Within MACE-MPA-0 (machine-learned potential), Ni2La2O5 in C2/c, monoclinic is found to have a mean atomic volume of 13.3 A^3/atom. Within DFT (LDA), AsSBr in P21/m (remark: doubtful: it includes the strain energy of another functional's geometry) is found to have an E_f of -0.47 eV atom⁻¹. Within r²SCAN+SOC, C_i^0 in Y8Ge5Te in I-4, tetragonal (28 atoms per supercell, pure elements as reference) (remark: doubtful: it includes the strain energy of another functional's geometry) is found to have an E_f of 0.73 eV. A neutral Al-on-Ga antisite in GaAlBN3 in Cmc21 (24-atom cell, from the pure elements) was studied in r²SCAN+D3(BJ)-ATM, where its E_f equals -1.98 eV. Within BEEF-vdW, P substituting for C in LaCo3CuC in P6/mmm (1 in 6) is found to have a DOS near EF (about ±0.4 eV) of 0.828 states/eV per atom. Within DFT (r2SCAN), Se substituting for Te (next to 3 Ca, 1 La and 2 Y) in Ca4LaY3Te8 in R-3m (1 in 16) is found to have a ΔE_sub of -0.70 eV. Within LAK, Ni6MgP4 in P-6m2, hexagonal is found to have a DOS near EF (about ±0.4 eV) of 0.474 states/eV per atom. Ag substituting for Cu in PdCuSn4 in Fmmm (1 in 4) was studied in DFT (PBEsol), where its ΔE_sub equals -0.19 eV. Within r²SCAN+rVV10, a (001)-oriented surface of thallium(I) metaphosphate in P21/c, monoclinic (d_slab = 6.0 Å) is found to have an EA of 2.57 eV. Within DFT (PBEsol), the (100) surface of UCu2Si2 in I4/mmm (7.8 Å film) is found to have a work function Φ of 4.08 eV. As measured, Cd0.75Hg0.25Te (alloy, F-43m) has an optical gap of 1.03 eV (film, electrodeposited, annealed at 300 C, optical absorption). Within hybrid DFT (HSE06), ordered Cd0.75Hg0.25Te in P-4m2, tetragonal is found to have a calculated largest Eg near the Fermi energy of 1.070 eV and a calculated ε(lowest unoccupied) − ε(highest occupied) of 1.070 eV. Ce substituting for Gd in hexagonal Gd2O3 in P-3m1 (1 in 12) was studied in DFT (PBEsol), where its ΔE_sub equals 0.76 eV.